Q: What does r2SCAN meta-GGA give for the rhombohedral In₄GaAs₅ (11-20) surface (space group R3m) (4.2-Å-thick slab)?
A: The mean distance to the nearest neighbour is 2.534 Å, the distance between the film's outermost nuclei is 2.767 Å and the shortest distance between two atoms is 2.395 Å.

Task: estimate the HSE06 hybrid DFT result for the (001) surface of In2S2Se (space group C2/c) (11.9 Å film).
Answer: mean distance to the nearest neighbour 2.551 Å, distance between the film's outermost nuclei 9.573 Å and shortest distance between two atoms 2.479 Å

Task: estimate the HSE06 hybrid DFT result for the (101) surface of rutile SnO2 (space group P42/mnm) (8.0 Å film).
Answer: mean distance to the nearest neighbour 2.020 Å, distance between the film's outermost nuclei 6.942 Å and shortest distance between two atoms 1.963 Å

Q: What does r2SCAN meta-GGA give for the monoclinic ScVO₄ (010) surface (space group P2/c) (10.4-Å-thick slab)?
A: The mean distance to the nearest neighbour is 1.798 Å, the distance between the film's outermost nuclei is 9.640 Å and the shortest distance between two atoms is 1.678 Å.

Q: What does r2SCAN meta-GGA give for the (110) surface of CrPt5 (space group P4/mmm) (7.7 Å film)?
A: The mean distance to the nearest neighbour is 2.681 Å, the distance between the film's outermost nuclei is 6.324 Å and the shortest distance between two atoms is 2.606 Å.

Task: estimate the DFT (PBEsol) result for a (110) film of MgNbCo₂ (thickness ≈ 9 Å, Ni substituted for the outermost Co).
Answer: mean distance to the nearest neighbour 2.479 Å, height between the outermost atoms 6.732 Å and distance from a replaced site to the nearest atom of the rest of the film 2.422 Å

Task: estimate the HSE06 hybrid DFT result for the trigonal TlMnSbI₆ (11-20) surface (space group P312) (15.0-Å-thick slab).
Answer: mean distance to the nearest neighbour 2.878 Å, distance between the film's outermost nuclei 14.53 Å and shortest distance between two atoms 2.671 Å

Task: estimate the DFT (PBEsol) result for the (010) surface of HgSnS (space group P21/m) (6.0 Å film).
Answer: mean distance to the nearest neighbour 2.659 Å, distance between the film's outermost nuclei 4.711 Å and shortest distance between two atoms 2.490 Å